| Crystal | Case | Method | Remark | Bader charge of Ru (ground state) [e] | Bader charge of Ru (with the core hole, counting its charge) [e] |
|---|---|---|---|---|---|
| Ru(0001)-(1×1)-H with H in all fcc hollows | surface Ru atom (bonded to 2 H and 9 Ru, and to Cl of the adsorbate; level with the adsorbate-free surface's top heavy atom; one of 3 alike) beside reacted Cl2 (split into 2 × Cl (on Ru)), at a coverage of 0.99/nm² | r²SCAN on r²SCAN+rVV10 geometries | other products may be lower | 0.22 | -0.10 |
| RuAl(110) (clean surface) | surface Ru atom (bonded to 6 Al and 4 Ru, and to 2 C of the adsorbate; 0.2 Å above the adsorbate-free surface's top heavy atom; one of 2 alike) beside intact adsorbed pyridine, at a coverage of 1.00/nm² | r²SCAN on r²SCAN+rVV10 geometries | - | -1.32 | -1.25 |